Simulation summary

formula & system & functional & remark & core-level Hf 4f7/2 binding-energy shift (relative to the substrate's own line) [eV] \\
\hline
amorphous HfO$_2$ surface at a coverage of 6.7 OH per nm² & surface Hf atom (bonded to 6 O, and to O of the adsorbate; 2.3 Å below the adsorbate-free surface's top heavy atom; one of 2 alike) beside intact adsorbed MeCHO, surface coverage 0.84 nm⁻² & HSE06 ΔSCF on r²SCAN+rVV10 geometries & its lab check passed, but had no case like this; one small patch, and a learned potential made the glass; a bond of the surface opens; less sure for a transition metal in a compound & 0.46 \\